Calculations on the (10-10) surface of Au₂Nb (P6/mmm) (8.0 Å thick film) with HSE yield a work function of 5.25 eV.
Calculations on the (110) surface of inverse Heusler CoMn₂Sb (8.3 Å thick film) with GGA-PBEsol (remark: doubtful) yield a work function of 4.41 eV.
Calculations on the (110) surface of Nb₃ZrC₂N₂ (P4/mmm) (11.1 Å thick film) with GGA-PBEsol yield a work function of 3.37 eV.
Calculations on the (010) surface of Rh3GeBi2 (Cmc21) (10.1 Å film) with r2SCAN+D3(BJ) yield a work function of 4.56 eV.
With GGA-PBEsol, we obtain for the (001) surface of PtMo₅Nb₆ (Immm) (20.3 Å thick film) a work function of 4.70 eV.
Calculations on the (110) surface of SnZnRh (F-43m) (6.4 Å thick film) with HSE yield a work function of 4.39 eV.
With optB86b-vdW, we obtain for the (110) surface of GaPtV (I4mm) (9.8 Å thick film) a work function of 4.63 eV.
Calculations on the (11-20) surface of Hf2ZnC (R-3m) (9.7 Å film) with SG4 yield a work function of 3.18 eV.